Simulation summary

According to r²SCAN, Ca3LaAlAs4 (No. 9) has a formation energy of -1.4 eV per atom.
At the r2SCAN+rVV10 level, Ag2BiGeO5 (No. 14) shows a formation energy of -1.0 eV per atom.
At the r2SCAN+rVV10 level, ScCr2As2 (No. 129) shows a formation energy of -0.8 eV per atom.
At the r2SCAN+rVV10 level, GeSb2O7 (P21/c) shows a formation energy of -1.6 eV per atom.
At the r2SCAN+rVV10 level, SrCoMoN3 (No. 4) shows a formation energy of -0.6 eV per atom.
At the HSE06 level, Mn3MoO6 (No. 146) shows a formation energy of -1.9 eV per atom.
According to PBEsol, SmCr2Si2 (No. 139) has a formation energy of -0.5 eV per atom.
According to r²SCAN, Al4Ru3O12 (No. 14) has a formation energy of -2.3 eV per atom.
At the r²SCAN level, Pd5Ag2Si3 (No. 62) shows a formation energy of -0.4 eV per atom.
At the r²SCAN level, MgBe8C3N2 (No. 164) shows a formation energy of -0.6 eV per atom.
According to r2SCAN+rVV10, Au2TaTe4 (I-42m) has a formation energy of -0.1 eV per atom.
According to r²SCAN, Hg2S2O7 (No. 3) has a formation energy of -1.1 eV per atom.
At the r2SCAN+rVV10 level, Y2Mn2Te5 (No. 147) shows a formation energy of -1.1 eV per atom.
At the r²SCAN level, Sr2Nb2O5 (Cmcm) shows a formation energy of -2.9 eV per atom.
At the r²SCAN level, zinc aluminum selenide (No. 98) shows a formation energy of -0.9 eV per atom.
At the r²SCAN level, La3RhSe2 (No. 164) shows a formation energy of -1.7 eV per atom.